First-principles data

clean copper (111) surface, ordered monolayer of the thiol C6HF5S (R-SH → RS* + ½ H2, R = pentafluorophenyl), Γ = 3.04 molecules nm⁻², 1/cell / optB88-vdW on rev-vdW-DF2 geometries (remark: not checked against measurements; noisy by about 0.05 eV) / surface work function prior to functionalisation: 5.07 eV